Computed values

Q: What does PBE0-D3(BJ) give for the gas-phase reaction Hf(NEtMe)4 → Hf(NEtMe)3 + NEtMe?
A: The Hf-N bond length to the leaving ligand in the reactant is 2.050 angstrom, the total Wiberg-Mayer bond index to the leaving ligand is 0.93, the reciprocal of the compliance constant of the bond that breaks is 283 N/m, the net charge on the dissociating ligand in the undissociated reactant from Bader analysis is -0.62 e and the electronic dissociation energy to frozen fragments is 413 kJ mol⁻¹.

Task: estimate the PBE0-D3(BJ) result for the gas-phase reaction HfCp2(NH2)2 → HfCp2(NH2) + NH2.
Answer: Hf-N bond length to the leaving ligand in the reactant 2.066 angstrom, total Wiberg-Mayer bond index to the leaving ligand 0.98, reciprocal of the compliance constant of the bond that breaks 263 N/m, net charge on the dissociating ligand in the undissociated reactant from Bader analysis -0.63 e and electronic dissociation energy to frozen fragments 407 kJ mol⁻¹

Task: estimate the PBE0-D3(BJ) result for the gas-phase reaction Hf(NMe2)(OH)3 → Hf(OH)3 + NMe2.
Answer: Hf-N bond length to the leaving ligand in the reactant 2.021 angstrom, total Wiberg-Mayer bond index to the leaving ligand 0.97, reciprocal of the compliance constant of the bond that breaks 324 N/m, net charge on the dissociating ligand in the undissociated reactant from Bader analysis -0.59 e and electronic dissociation energy to frozen fragments 395 kJ mol⁻¹

Q: What does PBE0-D3(BJ) give for the gas-phase reaction HfCl3(NSi2H6) → HfCl3 + NSi2H6 (NSi2H6: disilylamido)?
A: The Hf-N bond length to the leaving ligand in the reactant is 1.996 angstrom, the total Wiberg-Mayer bond index to the leaving ligand is 1.02, the reciprocal of the compliance constant of the bond that breaks is 296 N/m, the net charge on the dissociating ligand in the undissociated reactant from Bader analysis is -0.54 e and the electronic dissociation energy to frozen fragments is 511 kJ mol⁻¹.

Task: estimate the PBE0-D3(BJ) result for the gas-phase reaction Hf(NEt2)4 → Hf(NEt2)3 + NEt2.
Answer: Hf-N bond length to the leaving ligand in the reactant 2.050 angstrom, total Wiberg-Mayer bond index to the leaving ligand 0.93, reciprocal of the compliance constant of the bond that breaks 288 N/m, net charge on the dissociating ligand in the undissociated reactant from Bader analysis -0.62 e and electronic dissociation energy to frozen fragments 416 kJ mol⁻¹

Q: What does PBE0-D3(BJ) give for the gas-phase reaction Hf(MeCp)(NH2)3 → Hf(MeCp)(NH2)2 + NH2?
A: The Hf-N bond length to the leaving ligand in the reactant is 2.040 angstrom, the total Wiberg-Mayer bond index to the leaving ligand is 1.03, the reciprocal of the compliance constant of the bond that breaks is 301 N/m, the net charge on the dissociating ligand in the undissociated reactant from Bader analysis is -0.62 e and the electronic dissociation energy to frozen fragments is 451 kJ mol⁻¹.

Q: What does PBE0-D3(BJ) give for the gas-phase reaction Hf(MeCp)(NEt2)3 → Hf(MeCp)(NEt2)2 + NEt2?
A: The Hf-N bond length to the leaving ligand in the reactant is 2.063 angstrom, the total Wiberg-Mayer bond index to the leaving ligand is 0.92, the reciprocal of the compliance constant of the bond that breaks is 274 N/m, the net charge on the dissociating ligand in the undissociated reactant from Bader analysis is -0.62 e and the electronic dissociation energy to frozen fragments is 404 kJ mol⁻¹.

Task: estimate the PBE0-D3(BJ) result for the gas-phase reaction Hf(NH2)(OMe)3 → Hf(OMe)3 + NH2.
Answer: Hf-N bond length to the leaving ligand in the reactant 2.037 angstrom, total Wiberg-Mayer bond index to the leaving ligand 0.99, reciprocal of the compliance constant of the bond that breaks 310 N/m, net charge on the dissociating ligand in the undissociated reactant from Bader analysis -0.63 e and electronic dissociation energy to frozen fragments 448 kJ mol⁻¹

Q: What does PBE0-D3(BJ) give for the gas-phase reaction HfCl3(NHiPr) → HfCl3 + NHiPr?
A: The Hf-N bond length to the leaving ligand in the reactant is 1.968 angstrom, the total Wiberg-Mayer bond index to the leaving ligand is 1.16, the reciprocal of the compliance constant of the bond that breaks is 381 N/m, the net charge on the dissociating ligand in the undissociated reactant from Bader analysis is -0.49 e and the electronic dissociation energy to frozen fragments is 455 kJ mol⁻¹.

Task: estimate the PBE0-D3(BJ) result for the gas-phase reaction Hf(NHtBu)(NMe2)3 → Hf(NMe2)3 + NHtBu.
Answer: Hf-N bond length to the leaving ligand in the reactant 2.039 angstrom, total Wiberg-Mayer bond index to the leaving ligand 1.00, reciprocal of the compliance constant of the bond that breaks 292 N/m, net charge on the dissociating ligand in the undissociated reactant from Bader analysis -0.61 e and electronic dissociation energy to frozen fragments 439 kJ mol⁻¹